Simulation summary

With DFT-r2SCAN, we obtain for GdTaB4 (P6/mmm) a ΔH_f of -0.75 eV per atom.

Calculations on Pt₃Ru₃U₂ (Pmmm, #47) with DFT-r2SCAN yield an atomic volume of 16.5 Å3/atom.

With DFT-r2SCAN, we obtain for BeLi₂SiO₄ (I-4, #82) a theoretical density of 2.71 g/cm³, an E_hull (compound itself excluded from the hull) of 18 meV atom⁻¹ and a cohesive energy E_c of 5.67 eV per atom. Measurements on BeLi2SiO4 (liberite, Pc) find a density of 2.69 g/cm³ (measured specific gravity).

With r2SCAN+U, we obtain for NaCuNiF6 (P21) a theoretical density of 4.09 g/cm³ and a N(E_F) of 0.156 per eV per atom.